{"compound": "CoTeCl", "space_group": "C2/m", "method": "r2SCAN+rVV10", "hole mass in the heaviest direction [mₑ]": 7.76, "holes' distance to the next band at their edge [eV]": 0.42, "electrons' least distance to the next band, among the states near their edge [eV]": 0.23, "holes' least distance to the next band, among the states near their edge [eV]": 0.19, "electron mass in the lightest direction within the layers [mₑ]": 0.56, "ratio of the heaviest to the lightest electron mass within the layers": 1.6}
{"compound": "Zn2P2Se6", "space_group": "R-3", "method": "a calculation of effective masses (r2SCAN on HSE06+D3's structure, without spin-orbit coupling)", "remark": "or more", "hole mass in the heaviest direction [mₑ]": 50}
{"compound": "MgGe3Te4", "space_group": "R3m", "method": "r2SCAN+rVV10", "hole mass in the heaviest direction [mₑ]": 0.19, "holes' distance to the next band at their edge [eV]": 0.00, "electrons' least distance to the next band, among the states near their edge [eV]": 0.00, "holes' least distance to the next band, among the states near their edge [eV]": 0.00, "mean mass of the heavier carrier [mₑ]": 0.18}
{"compound": "K2MgTa2O7", "space_group": "R-3m", "method": "a calculation of effective masses (r2SCAN on HSE06's structure, without spin-orbit coupling)", "remark": "or more", "hole mass in the heaviest direction [mₑ]": 50}
{"compound": "BaTeO3", "space_group": "Ama2", "method": "r²SCAN", "remark": "or more", "hole mass in the heaviest direction [mₑ]": 50}
{"compound": "In2TeSe2", "space_group": "I41md", "method": "r2SCAN+rVV10", "hole mass in the heaviest direction [mₑ]": 2.07, "holes' distance to the next band at their edge [eV]": 0.00, "electrons' least distance to the next band, among the states near their edge [eV]": 0.47, "holes' least distance to the next band, among the states near their edge [eV]": 0.00}
{"compound": "Ga4GeSiS4", "space_group": "P3m1", "method": "r2SCAN+D4", "remark": "or more", "hole mass in the heaviest direction [mₑ]": 50}
{"compound": "KFeSe2", "space_group": "C2/m", "method": "r²SCAN", "hole mass in the heaviest direction [mₑ]": 11.273, "holes' distance to the next band at their edge [eV]": 0.43}